Calculated properties

DFT-PBEsol gives ordered BaZr₀.₅Ti₀.₅O₃ (P4/mmm, no. 123) an a-axis length of 4.100 Å, a unit-cell parameter c of 8.130 Å, a density of 6.195 g cm⁻³, an average nearest-neighbor distance of 2.172 Å, a shortest Zr nearest-neighbour distance of 2.050 Å and a longest Zr bond length in the first coordination shell of 2.128 Å.

DFT-PBEsol predicts that Ca₅CdO₆ (Cm, no. 8) (+0.75% uniaxial strain parallel to [100]) has an a-axis length of 11.75 Å, a lattice parameter b of 3.922 Å, a unit-cell parameter c of 8.296 Å, a density of 3.552 g cm⁻³, an average nearest-neighbor distance of 2.264 Å and a shortest Ca nearest-neighbour distance of 2.259 Å.